Simulation summary

| compound | case | theory | remark | highest Hirshfeld atomic spin density, on N, q = +3 [μB] |
|---|---|---|---|---|
| O vacancy whose neighbors include 2 N in place of 2 O, near the interface of a-Al2O3 on a-InGaZnO4 | 0.2 Å deep in a-InGaZnO4, measured from interface 1 | HSE | one site in one model; involves a charge at which two N have bonded as N2 or its anion; the defect moves or rebonds away from this site | 0.59 |